amorphous oxide with a metal composition of In:Ga:Zn = 1:2:1, O atom (bonded to 1 In, 1 Ga and 2 Zn at 1.96 to 2.20 Å), non-defective cell, melt-quench realization 8 by r2SCAN meta-GGA (remark: such values missed their lab check; a learned potential made the glass; the sign means little, as η is near 1) -> quadrupole coupling C_Q of ¹⁷O 2.37 MHz, field-gradient asymmetry η 0.98